[r²SCAN+U] orthorhombic CoRb2O4 [No. 62]: net magnetic moment = 0.0 μB/atom